crystal; symmetry; method; remark; energy relative to the composition-weighted average of InSe and InS in their R3m forms [meV per atom]
ordered InSe0.5S0.5; R3m, No. 160; PBE0; doubtful: it includes the strain energy of another functional's geometry; 7.566